Q: What does optB88-vdW//rev-vdW-DF2 give for the reaction Cu(P(CH3)3)(acac)* → Cu(acac)* + P(CH3)3* on Al/Cu-terminated θ-CuAl2(101) (acac: acetylacetonate) (remark: this method puts whole depositions too far uphill)?
A: The surface reaction energy ΔE, each adsorbate in its own cell is -0.53 eV.

Q: What does rev-vdW-DF2//r²SCAN+rVV10 give for the ligand transfer Cl* + Zn(C2H5)2 → C2H5* + ZnCl(C2H5), which hands C2H5 to a top Mg atom (originally bonded to 5 Cl) on MgCl2(10-14) (1.56 nm² cell) (remark: not checked against measurements; the product has a lower form)?
A: The energy of reaction between the separated reactants and the separated products is 1.42 eV and the energy to desorb the gaseous product is 0.76 eV.

Q: What does HSE06-D3(BJ)//r²SCAN+rVV10 with a ωB97M-V cluster correction give for the etch step (*Ge)(*GeF)GeF2 + F(g) → (*GeF)GeF3 + *Ge• (F• breaking the Ge-Ge back bond; once the site has reacted with 1 F2) on Ge(110) terminated with one F per outermost Ge atom (1.36 nm² cell) (remark: not checked against measurements)?
A: The energy of the product relative to the separated reactants is -3.46 eV.

Q: What does r²SCAN+rVV10 give for the etch step *RuO2Cl + *Cl → RuO2Cl2(g) (the Ru is an adatom, and takes Cl from the terrace) on Ru(10-10) with 1.1 Cl/nm² on the terrace (0.92 nm² cell) (remark: not checked against measurements; r2SCAN+rVV10's magnetism here may be an artefact)?
A: The overall reaction energy to the desorbed products is 8.20 eV, the ΔE to the adsorbed final state, prior to desorption is 0.38 eV, the energy to desorb the gaseous product is 7.81 eV, the energy of reaction forming the adsorbed product, lowest-energy structure found is 0.28 eV and the E_des (from the most stable adsorbed form found) is 7.92 eV.

Q: What does rev-vdW-DF2//r²SCAN+rVV10 give for the etch step *PdCl + *Cl → PdCl2(g) (the Pd is an adatom, and takes Cl from the terrace) on Pd(111) with 1.0 Cl/nm² on the terrace (1.05 nm² cell) (remark: not checked against measurements; its electronic state is in doubt; the open-shell product is less sure)?
A: The overall reaction energy to the desorbed products is 3.51 eV and the energy to desorb the gaseous product is 3.80 eV.

Task: estimate the rev-vdW-DF2 result for the reaction SiH3CH3* → CH3* + SiH3* on Ni-terminated δ-Ni2Si(100) (axes b < a < c) precovered with 2.9 PF3 per nm² (1.05 nm² cell) (remark: not checked against measurements; it may split as it lands; the layer rearranges into a higher form than its reference, and a lower one may exist).
Answer: surface reaction energy ΔE, each adsorbate in its own cell -0.04 eV

Q: What does RPBE//rev-vdW-DF2 give for the reaction (Cp)* → CHCHCHCHCH* on Al-terminated Ni2Al3(10-11) (remark: not checked against measurements)?
A: The surface reaction energy ΔE, each adsorbate in its own cell is 0.31 eV.

Task: estimate the r²SCAN on r²SCAN+rVV10 geometries result for the reaction Si-O + CH3OH → Si-OCH3 + H-O of one molecule with one Si-O bond in vitreous HfSiO4 (mean over 3 typical bonds) (remark: the same calculation in r2SCAN+rVV10 missed its lab check on reaction energies; a learned potential made the glass; the search is unsure in glasses with a metal; at some sites the attacked bond doesn't fully break).
Answer: product-state energy with the free molecule plus empty glass as the zero of energy (negative = more stable) 1.22 eV